First-principles data

Within HSE06 hybrid DFT, extra H atom at an interstitial site near the amorphous SiO2/amorphous InGaZnO4 interface (site in a-InGaZnO4 at 1.0 Å from interface no. 1, bound to 1 O in the +1 state and to 2 Ga in the -1 state) (remark: one site in one model; one charge is only metastable; this method missed its lab check; includes rebonding) is found to have an ε_vert(0→+1) − E_VBM(a-InGaZnO4) of -0.15 eV, an E_rel (q: 0 → +1, after the vertical transition) of 6.02 eV and a 1D configuration coordinate offset ΔQ, charge states +1/0 of 16.0 amu^½ Å.